Computed values

Q: What does r²SCAN give for TiZnF6 [R-3]?
A: The bulk modulus B is 20 GPa.

Task: estimate the r²SCAN+U result for W3V5O20 [P1].
Answer: Curie temperature TC 9.0 K, molecular-field ordering temperature 17 K, Curie–Weiss temperature 17 K, magnon energy bandwidth 15 meV, spin stiffness D 20 meV Å² and exchange stiffness coefficient 0.07 pJ/m

Q: What does r²SCAN give for GaCoV2 [P4/mmm]?
A: The maximum ρλ over the transport axes is 12.5 ×10⁻¹⁶ Ω m².

Q: What does r²SCAN give for Zn9Pd2Sc [R-3m]?
A: The absorption cross section per unit volume of a small sphere in water from 400 to 700 nm is 13 μm²/μm³ and the absorption cross section per unit volume of a small sphere in water from 700 to 1350 nm is 4.4 μm²/μm³.